As measured, Pb0.50Sn0.50Te (alloy) has a hole mass of 0.385 m_e (4.5e+20 carriers per cm³, 77 K, electric susceptibility mass, p-type, infrared reflectivity). We ran r²SCAN+rVV10 on SnPbTe₂ [R3̄m] and found that its mh (∥ ab) is 0.086 m₀ and its hole effective mass along [001] is 0.076 m₀.